At the RPBE on rescaled r2SCAN geometries level, an unsupported (110) film with a thickness of 0.68 nm, made of MoSi2 in I4/mmm (3 atomic planes, ordered array of 5.6 H adatoms per nm² on the upper surface) shows a density of states at the Fermi level (per atom of the conductor) of 0.408 states/(eV atom).
At the LDA on PBEsol geometries level, Cl randomly substituted for N in Ta2N in P-3m1 (c = 6.1/100 per lattice site, or 18% relative to N sites only) (remark: many defects may have changed form on relaxing; not fully relaxed) shows a density of states at the Fermi level of 0.47 states/(eV atom).
At the RPBE on rescaled r2SCAN geometries level, a free-standing 1.35 nm diameter [100] nanowire of Cu in Fm-3m (45 atoms per repeat) shows a density of states at the Fermi level of 0.288 states/(eV atom).
According to r²SCAN, a freestanding [111]-oriented nanowire, 0.78 nm in diameter, of Al3Sc in Pm-3m (20 atoms/cell, cell formula Al15Sc5) (remark: magnetic here, unlike the bulk, perhaps spuriously; another spin state competes) has a density of states at the Fermi level of 0.380 states/(eV atom).
At the r²SCAN level, a freestanding [100]-oriented nanowire, 1.71 nm in diameter, of NiAl in Pm-3m (56 atoms/cell, cell formula Al28Ni28) shows a density of states at the Fermi level of 0.512 states/(eV atom).
According to PBEsol, randomly placed interstitial N atoms in WSi2 in I4/mmm (3.2 per 100 lattice sites) has a density of states at the Fermi level of 0.13 states/(eV atom).
At the PBEsol on rescaled r2SCAN geometries level, an unsupported (111) film with a thickness of 0.61 nm, made of CoSi2 in Fm-3m (atomic layers: 6, termination: Si on Co (both surfaces), as-cut outer layer spacing: 0.77 Å, adsorbate: Cl (ordered, top surface), coverage: 8.2 atoms/nm²) shows a density of states at the Fermi level (per atom of the conductor) of 0.233 states/(eV atom).
According to RPBE on rescaled r2SCAN geometries, an unsupported (100) film with a thickness of 0.69 nm, made of TaAs in I41md (4 monolayers) has a density of states at the Fermi level of 0.312 states/(eV atom).
At the PBEsol on rescaled r2SCAN geometries level, an unsupported (111) film with a thickness of 1.15 nm, made of Al in Fm-3m (5 atomic planes, ordered array of 7.3 O adatoms per nm² on the upper surface) shows a density of states at the Fermi level (per atom of the conductor) of 0.410 states/(eV atom).
At the PBEsol on rescaled r2SCAN geometries level, a free-standing 1.35 nm diameter [110] nanowire of CuAl2 in I4/mcm (84 atoms per repeat, as Al56Cu28) shows a density of states at the Fermi level of 0.417 states/(eV atom).
At the PBEsol level, randomly distributed N interstitials in RhAl in Pm-3m (c = 2.8/100 per lattice site) shows a density of states at the Fermi level of 0.31 states/(eV atom).
At the LDA on PBEsol geometries level, site-exchange disorder in NiSi in Pnma (long-range order parameter S = 0.50, with 1 fully ordered and 0 fully disordered) (remark: the lattice partly rebuilt itself on relaxing; a cell changed shape, which a film might not allow) shows a density of states at the Fermi level of 0.36 states/(eV atom) and an energy above the perfect crystal of 0.204 eV/atom.
At the PBEsol + non-self-consistent spin-orbit coupling on rescaled r2SCAN geometries level, an unsupported (100) film with a thickness of 0.39 nm, made of Ir in Fm-3m (2 monolayers) (remark: the relaxation wasn't fully converged; functionals differ widely on its moments) shows a density of states at the Fermi level of 1.81 states/(eV atom).
According to PBEsol on rescaled r2SCAN geometries, a freestanding [111]-oriented nanowire, 0.43 nm in diameter, of RuSi in Pm-3m (6 atoms/cell, cell formula Ru3Si3) has a density of states at the Fermi level of 0.869 states/(eV atom).
At the PBEsol on rescaled r2SCAN geometries level, an unsupported (100) film with a thickness of 1.82 nm, made of Ta in Im-3m (11 monolayers) shows a density of states at the Fermi level of 1.15 states/(eV atom).
According to r²SCAN, an unsupported (10-10) film with a thickness of 0.56 nm, made of MoP in P-6m2 (4 atomic planes, top and bottom surfaces differ, upper one terminated by P) has a density of states at the Fermi level of 0.455 states/(eV atom).
According to RPBE on rescaled r2SCAN geometries, an unsupported (0001) film with a thickness of 0.65 nm, made of Os in P63/mmc (3 monolayers) has a density of states at the Fermi level of 0.847 states/(eV atom).
At the LDA on PBEsol geometries level, site-exchange disorder in ZrSi in Cmcm (long-range order parameter S = 0.75, with 1 fully ordered and 0 fully disordered) (remark: the lattice partly rebuilt itself on relaxing; a cell changed shape, which a film might not allow) shows a density of states at the Fermi level of 0.52 states/(eV atom) and an energy above the perfect crystal of 0.354 eV/atom.
According to r²SCAN, a free-standing 1.11 nm thick (100) film of W in Im-3m (7 atomic layers) (remark: the relaxation wasn't fully converged; magnetic here, unlike the bulk, perhaps spuriously; functionals differ widely on its moments) has a density of states at the Fermi level of 0.773 states/(eV atom).
At the r²SCAN level, an unsupported (001) film with a thickness of 0.21 nm, made of TiSi2 in Fddd (number of atomic layers = 1, indexed with a as the smallest lattice constant and c as the largest) (remark: magnetic here, unlike the bulk, perhaps spuriously) shows a density of states at the Fermi level of 0.453 states/(eV atom).
At the r2SCAN on PBEsol geometries level, Al randomly substituted for Ti in Ti in P63/mmc (c = 6.2/100 per lattice site) shows a density of states at the Fermi level of 0.82 states/(eV atom).
According to PBEsol + non-self-consistent spin-orbit coupling on rescaled r2SCAN geometries, a free-standing 0.45 nm diameter [111] nanowire of RhSi in P213 (10 atoms per repeat, as Rh5Si5) (remark: partly reconstructed from the ideal cut) has a density of states at the Fermi level of 0.545 states/(eV atom).
At the PBEsol level, amorphous solid Mo72N18O10 (from a melt-quench simulation) (remark: a learned potential made the glass) shows a density of states at the Fermi level of 0.62 states/(eV atom).
According to PBEsol on rescaled r2SCAN geometries, an unsupported (11-20) film with a thickness of 0.44 nm, made of TaN in P-6m2 (3 monolayers) has a density of states at the Fermi level of 0.566 states/(eV atom).
According to r²SCAN, a free-standing 0.98 nm diameter [110] nanowire of RuAl in Pm-3m (24 atoms per repeat, as Al12Ru12) (remark: magnetic here, unlike the bulk, perhaps spuriously) has a density of states at the Fermi level of 0.648 states/(eV atom).
According to r2SCAN on PBEsol geometries, site-exchange disorder in PtSi in Pnma (long-range order parameter S = 0.90, with 1 fully ordered and 0 fully disordered) (remark: the perfect host distorts too) has a density of states at the Fermi level of 0.24 states/(eV atom) and an energy above the perfect crystal of 0.087 eV/atom.
According to r²SCAN, an unsupported (111) film with a thickness of 1.76 nm, made of Rh in Fm-3m (8 monolayers) (remark: the relaxation wasn't fully converged; magnetic here, unlike the bulk, perhaps spuriously; its moments are unsure; functionals differ widely on its moments) has a density of states at the Fermi level of 1.36 states/(eV atom).
According to r2SCAN on PBEsol geometries, C randomly substituted for Si in CoSi in P213 (c = 12.0/100 per lattice site, or 24% relative to Si sites only) (remark: many defects may have changed form on relaxing; not fully relaxed) has a density of states at the Fermi level of 0.27 states/(eV atom).
At the PBEsol level, a freestanding [111]-oriented nanowire, 0.64 nm in diameter, of CoAl in Pm-3m (14 atoms/cell, cell formula Al7Co7) (remark: a lower magnetic state may have been missed) shows a density of states at the Fermi level of 0.700 states/(eV atom).
According to RPBE on rescaled r2SCAN geometries, a freestanding [100]-oriented nanowire, 0.79 nm in diameter, of Al3Ti in I4/mmm (D022 structure, 12 atoms per repeat, as Al9Ti3) has a density of states at the Fermi level of 0.540 states/(eV atom).
At the r2SCAN on PBEsol geometries level, antisite disorder in Al3V in I4/mmm (D022 structure, long-range order parameter 0.00, where 1 is ordered and 0 random) (remark: run without spin, though such a defect may be magnetic; a cell changed shape, which a film might not allow) shows a density of states at the Fermi level of 0.54 states/(eV atom) and an energy above the perfect crystal of 0.217 eV/atom.
At the r2SCAN on PBEsol geometries level, Cl randomly substituted for C in TaC in Fm-3m (c = 2.9/100 per lattice site, or 6% relative to C sites only) shows a density of states at the Fermi level of 0.32 states/(eV atom).